Computed values

Compound; Space group; System; Theory; Result; experiment
wurtzite CdTe; -; -; DFT-PBE; "length of lattice vector a 4.682 angstrom; c-axis lattice parameter 7.678 angstrom"; a = 4.57, c = 7.47 Å (hexagonal)
Sn2CdMgP4; I-4, No. 82; Sb_Cd defect, substituted fraction x = 1/4; DFT-PBEsol; "length of lattice vector a 5.955 angstrom; c-axis lattice parameter 11.49 angstrom; average distance from the dopant site to its 4 nearest neighbors 2.697 angstrom; ΔV_atom/V_atom 2.148 %"; -
Ru; -; (0001) film, about 11 Å thick; DFT-PBE; "length of lattice vector a 2.719 angstrom; average nearest-neighbor distance 2.610 angstrom; distance between the outermost atomic planes 8.446 angstrom"; -
Ga5AlN4As2; P3m1; -; DFT-r2SCAN; "length of lattice vector a 3.432 angstrom; c-axis lattice parameter 17.26 angstrom"; -